Computed values

Task: estimate the HSE06 on r2SCAN+rVV10 geometries result for a freestanding HfO<sub>2</sub> membrane with (101) faces and 8 cation layers, derived from the polar oIII polymorph (Pca2_1) (c as the polar axis, 1 O removed from each side per 36 Å² cell, 2 F added for every O removed) (remark: not checked against measurements; it may have no barrier to the lower form; only metastable; the k-mesh can miss a band edge).
Answer: E<sub>ea</sub> relative to the bulk conduction-band edge (positively polarised face) 2.14 eV and electron affinity E<sub>vac</sub> − E<sub>C</sub> (bulk E<sub>C</sub>, surface with negative bound polarization charge) 4.61 eV

Task: estimate the one-shot HSE06 on r2SCAN+rVV10 orbitals and geometries result for a freestanding Hf<sub>0.5</sub>Zr<sub>0.5</sub>O<sub>2</sub> membrane with (001) faces and 6 cation layers, derived from the polar oIII polymorph (Pca2_1) (polar c axis, alternating Hf/Zr planes, 1 × (F⁻ added to the positive face, O → F on the negative face) per 26 Å² surface cell) (remark: not checked against measurements; the k-mesh can miss a band edge).
Answer: E<sub>ea</sub> relative to the bulk conduction-band edge (positively polarised face) 1.69 eV and electron affinity E<sub>vac</sub> − E<sub>C</sub> (bulk E<sub>C</sub>, surface with negative bound polarization charge) 2.62 eV

Q: What does HSE06 on r2SCAN+rVV10 geometries give for a freestanding ZrO<sub>2</sub> membrane with (101) faces and 8 cation layers, derived from the polar oIII polymorph (Pca2_1) ([001] polar axis, 1 N per 37 Å² cell replacing O on the positive side, each paired with one H⁺ added to the negative side) (remark: not checked against measurements; sensitive to the arrangement of H; the k-mesh can miss a band edge)?
A: The E<sub>ea</sub> relative to the bulk conduction-band edge (positively polarised face) is 1.69 eV and the electron affinity E<sub>vac</sub> − E<sub>C</sub> (bulk E<sub>C</sub>, surface with negative bound polarization charge) is 1.14 eV.